Calculated properties

Task: estimate the DFT (PBE) result for trigonal GaAlN2 in No. 156 (P3m1-type order, 50% pairs of dissimilar atoms).
Answer: energy relative to the P3m1 order with 25% unlike pairs 1.183 meV/atom

Task: estimate the PBEsol+D3(BJ) result for InGaN2 in P3m1 (P3m1 order with 50% unlike pairs) (remark: doubtful: it includes the strain energy of another functional's geometry).
Answer: energy relative to the P3m1 order with 25% unlike pairs 0.317 meV/atom

Task: estimate the DFT (PBE) result for trigonal SnSiC2 in No. 156 (P3m1-type order, 38% pairs of dissimilar atoms) (remark: doubtful: it includes the strain energy of another functional's geometry).
Answer: energy relative to the P3m1 order with 25% unlike pairs -6.958 meV/atom

Task: estimate the PBE+D3(BJ) result for trigonal Cd2STe in No. 156 (P3m1-type order, 38% pairs of dissimilar atoms).
Answer: energy relative to the P3m1 order with 25% unlike pairs 1.317 meV/atom

Task: estimate the PET-MAD-S 1.6 (machine-learned potential) result for trigonal GeSiC2 in No. 156 (P3m1-type order, 12% pairs of dissimilar atoms).
Answer: energy relative to the P3m1 order with 25% unlike pairs 1.425 meV/atom

Q: What does DFT (LDA) give for trigonal HfSSe in No. 164 (P-3m1-type order, 38% pairs of dissimilar atoms) (remark: doubtful: it includes the strain energy of another functional's geometry)?
A: The energy relative to the P3m1 order with 25% unlike pairs is -0.051 meV/atom.

Task: estimate the DFT (PBEsol) result for trigonal TaSiC2 in No. 156 (P3m1-type order, 38% pairs of dissimilar atoms) (remark: doubtful: it includes the strain energy of another functional's geometry).
Answer: energy relative to the P3m1 order with 25% unlike pairs 50.68 meV/atom

Q: What does PET-OMAD-S+D3(BJ) (machine-learned potential) give for trigonal Ga4TeSe2S in No. 156 (P3m1-type order, 0% pairs of dissimilar atoms)?
A: The energy relative to the P3m1 order with 25% unlike pairs is -0.009 meV/atom.